Simulation summary

LaK2RbBr6 [R3], La-site Y, 1 in 4
functional: rev-vdW-DF2
remark: doubtful: it includes the strain energy of another functional's geometry
substitution energy E_sub: 0.28 eV